Calculated properties

(010) Cs₂TiF₄Cl₂ surface (C2/m, monoclinic), film 6.9 angstroms in thickness
functional: DFT (LDA)
remark: doubtful: it includes the strain energy of another functional's geometry
specific surface energy: 0.19 J/m2

In₃Ga₂AlN₆ (R3, rhombohedral), gallium-site lead (PbGa) (site 1 of 2), substitution level 1/4
functional: DFT-PBEsol
energy of substitution: 2.69 eV